r2SCAN+D3(BJ)-ATM predicts that ordered Hf$_{0.5}$Ti$_{1.5}$Ge (I4mm) has a volume of 16.7 Å³ per atom.

PBEsol gives Ba$_{4}$N$_{2}$HI (R$\bar{3}$m) (+1.5% strain applied along the [0001] axis) a volume of 26.9 Å³ per atom.

HSE06 gives ZnBe$_{2}$SSe$_{2}$ (Cmc2$_{1}$) a volume of 17.9 Å³ per atom.

LDA predicts that Hf2NbSe2Te4 (P3m1) has a volume of 25.4 Å³ per atom.

HSE06 gives Ge$_{4}$CuSSe$_{4}$ (R3m) a volume of 22.7 Å³ per atom.

vdW-DF3-opt2 predicts that VGa intermetallic (Cmcm) has a volume of 13.9 Å³ per atom.

r²SCAN gives Cd5Hg3S8 (P3m1) a volume of 25.6 Å³ per atom.

r2SCAN+SOC gives ordered La$_{3}$Tl$_{2}$Al$_{0.5}$Ga$_{0.5}$ (C2/m) a volume of 30.0 Å³ per atom.